First-principles data

orthorhombic Al$_{5}$As$_{3}$Sb$_{2}$ (No. 44) (+3% biaxial strain in (001), no Poisson relaxation) was studied in HSE, where its calculated energy gap equals 1.5 eV. Within GGA-PBEsol, orthorhombic WIn$_{2}$SbO$_{8}$ (No. 65) (remark: without LO-TO splitting) is found to have an ω$_{max}$(Γ) of 792 cm⁻¹.